Task: estimate the r2SCAN result for ZrScLa₂N₄ (P2/m) (remark: 99% if the elements aren't told apart).
Answer: fractional area of the dominant set of symmetry-equivalent faces on the Wulff polyhedron 66 %

Task: estimate the r2SCAN result for BiAs₃O₆ (Pc).
Answer: fractional area of the dominant set of symmetry-equivalent faces on the Wulff polyhedron 80 %